According to DFT-PBEsol, ZrSi2GeO8 in P2/m, monoclinic has an electron effective mass of 0.71 electron masses. At the DFT-PBEsol level, HfGeZrTiO8 in P2 (remark: doubtful) shows an electron effective mass of 1.04 electron masses. According to DFT-PBEsol, 1T-hafnium diselenide (remark: doubtful: the gap is so narrow that the bands may be inverted) has an electron effective mass of 0.38 electron masses. At the DFT-r2SCAN level, Lu2TaNbO8 in P2 shows an electron effective mass of 4.01 electron masses. According to PBE+D3(BJ), In2SeS in P3m1 has an electron effective mass of 0.10 electron masses. At the DFT-PBEsol level, Mg3ZnSi4O12 in C2, monoclinic shows an electron effective mass of 0.44 electron masses. According to DFT-PBE, tetragonal zirconium oxide has an electron effective mass of 0.81 electron masses. According to mBJ, ScInAl2O6 in Cm has an electron effective mass of 0.51 electron masses. According to DFT (LDA), a sheet of AgP2SbSe6 in C2 (2 layers) (remark: doubtful) has an electron effective mass of 0.18 electron masses. According to DFT-PBEsol, Ba3PbS2O10 in Cm, monoclinic has an electron effective mass of 1.39 electron masses. According to PBE+D3(BJ), a sheet of ZrSn2S6 in C2/m, monoclinic (1 layer) has an electron effective mass of 0.65 electron masses. At the GFN1-xTB (tight binding) level, a sheet of TiPt2S2Se4 (remark: doubtful) shows an electron effective mass of 4.97 electron masses. At the DFT-PBE level, TaNbSb2O10 in P1, triclinic shows an electron effective mass of 0.68 electron masses. At the rev-vdW-DF2 level, Ga2ScAl3B2N8 in Cm, monoclinic shows an electron effective mass of 0.77 electron masses. At the DFT-r2SCAN level, Hg2ZnTe3 in Imm2, orthorhombic (remark: doubtful: the gap is so narrow that the bands may be inverted) shows an electron effective mass of 0.02 electron masses. At the DFT-PBE level, HfSnSi2O8 in I-4m2, tetragonal shows an electron effective mass of 0.41 electron masses. According to DFT-PBE, Hf5GeN8 in R-3m, rhombohedral has an electron effective mass of 0.25 electron masses. According to DFT-PBEsol, Cd2MgZnTe4 in P-42m, tetragonal has an electron effective mass of 0.09 electron masses. At the DFT-PBE level, Ge4SnSiN8 in P1, triclinic shows an electron effective mass of 0.20 electron masses. At the DFT-PBE level, Y2Sc4AlInN8 in P-1, triclinic shows an electron effective mass of 0.35 electron masses. According to DFT-r2SCAN, La3AgSiS7 in P63, hexagonal has an electron effective mass of 1.03 electron masses. At the DFT-PBEsol level, Hf3ZrSn4S16 in P2/m, monoclinic (remark: doubtful: the result may have an error that comes from the set-up or the analysis) shows an electron effective mass of 0.27 electron masses. According to DFT-PBE, ScInO3 in Pna21, orthorhombic has an electron effective mass of 0.37 electron masses. At the PBE+D3(BJ) level, In6TeSe2S3 in Cm, monoclinic shows an electron effective mass of 0.09 electron masses. At the DFT-r2SCAN level, ordered Si0.5Ge0.5O2 in C2221, orthorhombic shows an electron effective mass of 0.51 electron masses. At the PBE+D3(BJ) level, Sb2Se3 (antimony(III) selenide) in Pnma, orthorhombic (remark: doubtful) shows an electron effective mass of 0.17 electron masses. Experiment gives Sb2Se3 (Pnma) an electron mass of 2.2 m_e. According to DFT-PBEsol, Cd2In3AlO8 in R-3m, rhombohedral has an electron effective mass of 0.19 electron masses. According to DFT-PBE, NaLiTaNbO6 in R3, rhombohedral has an electron effective mass of 1.11 electron masses. At the DFT-PBEsol level, Al3InP2AsSb in Pmm2, orthorhombic (remark: doubtful) shows an electron effective mass of 0.28 electron masses. At the rev-vdW-DF2 level, ordered Sn0.5Ge0.5Se in P21/m, monoclinic (remark: doubtful) shows an electron effective mass of 0.22 electron masses. According to DFT-PBE, Hf4SiGe3O16 in P-43m, cubic has an electron effective mass of 0.72 electron masses. At the vdW-DF-C09 level, Li2TaNbO6 in R-3 shows an electron effective mass of 0.60 electron masses.